Calculated properties

DFT (PBE) run on CsPt2 [Fd-3m] finished: magnetic moment = 0.0 μB per atom
DFT (r2SCAN) run on Cu5Hg2Ga5Cl24 [P2] finished: magnetic moment = 0.0 μB per atom
DFT (r2SCAN) run on SiO2: α-quartz with 1 C and 3 N added, and 2 O removed, structure 58d383 finished: energy change from the start = -5.10 eV
hybrid DFT (HSE06) run on CsKGeO3 [C2/m] finished: calculated minimum direct band gap = 5.15 eV
hybrid DFT (HSE06) run on LiBa2TcO6 [Fm-3m] finished: calculated minimum direct band gap = 2.34 eV
r2SCAN+rVV10 run on V2CP MAX phase [P63/mmc], (10-13) surface finished: surface energy σ = 2.5 J m-2
r2SCAN+rVV10 run on ThAl2 [P6/mmm], (11-20)-oriented surface finished: surface energy σ = 1.7 J m-2
Our DFT code (r2SCAN) run on Cu2O, doped with 10^18 cm⁻³ Na, grown at 750 °C with anion share 0.8 finished: log10(compensating charge concentration [cm^-3]) = 15.15
DFT (r2SCAN) run on Ca2Ir2I [P-6m2] (remark: the magnetic order is undecided) finished: magnetic moment = 0.2 μB per atom
PET-MAD run on titanium tin carbide MAX phase, (0001)-oriented surface finished: co-adsorption energy of neighbouring H2 fragments from a machine-learning interatomic potential at its own optimised geometries = -3.13 eV
DFT (r2SCAN) run on Ra3Y2O5Se [P4/mmm] finished: crystal density = 7.18 g/cm3, signed distance to the hull of all other phases (positive above) = -4 meV/atom, cohesive energy per atom = 5.78 eV per atom
VASP (PBEsol) run on germanium containing 10^20.33 boron atoms per cm³ and grown at 900 °C finished: log₁₀(p/cm⁻³) = 20.33, acceptor ionization energy EA = 0.00685 eV, chemical potential excess over saturation = 0.290 eV